## LaAuSi2 [Cmcm]
r²SCAN results
nearest-neighbour spacing d(Si–Si): 2.36 Å
nearest-neighbour Au–Si distance: 2.55 Å
nearest-neighbour La–Si distance: 3.17 Å

## ZrNiSiP [P4/nmm]
r²SCAN results
unscreened Drude plasma frequency ħω_p: 3.60 eV
smallest eigenvalue of the unscreened plasma frequency tensor: 2.21 eV
lowest plasmon energy: 19.23 eV
−ε′/ε″ (633 nm): 0.01
solar absorptivity of the opaque material: 45 %
luminous transmittance of a 10 nm thick film: 28 %

## BiInSe3 [Pnma, No. 62]
r2SCAN+SOC results
valence-band spin splitting Δ_v: 0.00 meV
valence-band spin-splitting constant: 0.00 eV Å
energy separation of the spin-split conduction bands: 0.00 meV
CB spin-splitting coefficient α: 0.00 eV Å

## RbMo2PoO8 [C2/c, No. 15]
r²SCAN results
nearest-neighbour Mo–O distance: 1.73 Å
nearest-neighbour Po–O distance: 2.17 Å
nearest-neighbour Rb–O distance: 2.81 Å

## La6Au5Sn [Cmmm]
r²SCAN results
optical reflectivity R at 450 nm: 50 %
optical reflectivity R at 550 nm: 57 %
optical reflectivity R at 633 nm: 61 %
optical reflectivity R at 650 nm: 61 %

## Cs3NaAu2P2 [Pm, No. 6]
r2SCAN+rVV10 results
effective mass of holes in the b direction: 1.7 m0
effective mass of holes at 4° to the c-axis: 2.3 m0
effective mass of holes at 4° to the bc-plane normal: 7.2 m0

## ScGa(BO3)2 [R-3, No. 148]
r²SCAN results
C15: -19.9 GPa

## MgHg3Se4 [I-42m, No. 121]
HSE06 results
calculated direct gap E_g^dir: 0.78 eV
calculated energy gap including spin-orbit interaction: 0.66 eV
calculated E_g^dir (with SOC): 0.66 eV